Computed values

Q: What does B3PW91 give for a neutral v(Cd) center (6-fold site) in monoclinic CdZnSiO4 [Cm] (28-atom supercell) (remark: doubtful)?
A: The total spin moment per cell is 2 μB.

Task: estimate the PBEsol result for CrAlB [P2/m].
Answer: DOS within ~0.4 eV of E_F 0.593 states/eV per atom

Q: What does PBEsol give for the (100) surface of tetragonal MoGeSi [P4/nmm] (thickness t = 3.4 Å)?
A: The vacuum work function is 4.28 eV.

Task: estimate the optB88-vdW result for a neutral Ca(Pd) center (site 3 of 3) in orthorhombic Ca6Pd5Ag [Cmmm] (36-site supercell, all Δμ = 0 relative to the elemental phases) (remark: doubtful: it includes the strain energy of another functional's geometry).
Answer: ΔE_f 2.22 eV

Q: What does HISS+SOC give for a free-standing 2D crystal of monoclinic HgPH3 [P2_1/m] (3-layer stack)?
A: The calculated E_g^dir is 3.017 eV.

Task: estimate the TASK result for cubic Ba2ZrMnO6 [Fm-3m] (remark: not the ground state; doubtful).
Answer: hole conductivity effective mass (directional harmonic mean) 1.263 m_0

Task: estimate the LDA result for the (11-20) surface of trigonal FeCo3Pd2 [P3m1] (thickness t = 6.5 Å).
Answer: vacuum work function 4.63 eV

Q: What does HISS give for rock-salt neptunium antimonide?
A: The total magnetic moment per atom is 1.86 μB per atom.

Q: What does PBEsol give for the (110) surface of Ti5Ru3 [P4/mmm] (6.5 Å film)?
A: The DOS within ~0.2 eV of E_F is 0.869 states/eV per atom.

Task: estimate the PBEsol result for monoclinic Bi2SO6 [C2/c].
Answer: bulk elastic modulus 107 GPa

Q: What does r²SCAN+SOC give for the (110) surface of tetragonal Hf2TiRh3 [P4/mmm] (thickness t = 8.7 Å)?
A: The DOS within ~0.2 eV of E_F is 0.645 states/eV per atom.

Q: What does PET-OMAD-S+D3(BJ) (machine-learned potential) give for monoclinic NaLi2Ca6N3Te3 [C2/m]?
A: The bulk elastic modulus is 61 GPa.

Task: estimate the MACE-MPA-0 (machine-learned potential) result for monoclinic Ba2Au6AgZn [C2/m] (remark: doubtful).
Answer: arithmetic mean of the Voigt and Reuss shear moduli 8.47 GPa, Hill-averaged Young's modulus 24.05 GPa, elastic constant C11 80.17 GPa, elastic constant C12 42.90 GPa, elastic constant C13 39.20 GPa and elastic constant C33 57.10 GPa

Q: What does r²SCAN+rVV10 give for a Lu(In) center in tetragonal silver indium telluride (AgInTe2) [I-42d] (substituted fraction x = 1/8)?
A: The substitution energy E_sub is -1.76 eV.

Q: What does r²SCAN+rVV10 give for the (001) surface of wolframite-type MgMoO4 [P2/c] (9.8 Å film)?
A: The IP is 8.29 eV.

Task: estimate the LDA result for the (110) surface of tetragonal ThNiSi [I4_1md] (thickness t = 10.0 Å).
Answer: calculated band gap E_g 0.00 eV

Q: What does PBEsol give for IrGe [Pnma]?
A: The DOS within ~0.4 eV of E_F is 0.529 states/eV per atom.

Task: estimate the HSE06 result for the (100) surface of tetragonal TiCoGe2 [P4/nmm] (thickness t = 3.7 Å) (remark: doubtful).
Answer: DOS within ~0.2 eV of E_F 0.368 states/eV per atom

Task: estimate the r²SCAN+rVV10 result for a free-standing 2D crystal of monoclinic Ge4SSe2Te [Pm] (thickness 1 layer).
Answer: heat of formation -0.05 eV atom⁻¹

Task: estimate the SevenNet-0 (machine-learned potential) result for monoclinic NaHf3O6 [Cm].
Answer: bulk elastic modulus 132 GPa

Task: estimate the MS-PBEl result for the (100) surface of orthorhombic CaAg2SiSe4 [I222] (thickness t = 10.6 Å) (remark: doubtful: it includes the strain energy of another functional's geometry).
Answer: γ_surf 0.15 J m-2

Q: What does r²SCAN give for a neutral Te vacancy (site 4 of 7) in CdZn6Te7 [R3m] (42-atom cell, from the pure elements)?
A: The ΔE_f is 3.35 eV.

Q: What does HSE06 give for the (100) surface of tetragonal TiVAl2 [I4/mmm] (thickness t = 9.6 Å)?
A: The DOS within ~0.2 eV of E_F is 0.549 states/eV per atom.

Q: What does r²SCAN give for the (11-20) surface of rhombohedral Sc4Zn3Al [R-3m] (thickness t = 7.0 Å)?
A: The γ_surf is 1.43 J m-2.